Computed values

When the initial uptake of pentakis(dimethylamido)tantalum after the inhibitor bis(dimethylamino)dimethylsilane (100 Pa; a full layer wherever it stays) on bare Ru(0001) surface relative to amorphous SiO2 with 4.1 OH nm⁻² (precursor at 10 Pa) is calculated with transition-state theory on rev-vdW-DF2//r2SCAN+rVV10 (no better than guessing on published processes) (remark: this method missed its lab check on sticking probabilities; first steps on ideal surfaces, not a film's selectivity; one patch of a glass that a learned potential made; the slab has a lower form; this approach missed its lab check on selectivity; uptake on Ru(0001) may be too high; uptake on SiO2 may be too high), the log10 of the uptake rate ratio of Ru(0001) to SiO2 at 150 °C is -3.5 and the log10 of the uptake rate ratio of Ru(0001) to SiO2 at 250 °C is -2.9.